First-principles data

5-layer stack of WSe2 in AbA BcB AbA BaB CbC stacking, stacking sequence read from the bottom up, capital letters denote anions by HSE06 on r²SCAN+rVV10 geometries (remark: not checked against measurements) -> energy of the valence band top at the Gamma point measured from the vacuum level above -5.184 eV, layer-resolved VBM weight (layer 1, numbered bottom to top) 8 %, layer-resolved VBM weight (layer 2, numbered bottom to top) 35 %, layer-resolved VBM weight (layer 3, numbered bottom to top) 36 %, layer-resolved VBM weight (layer 4, numbered bottom to top) 18 %, layer-resolved VBM weight (layer 5, numbered bottom to top) 3 %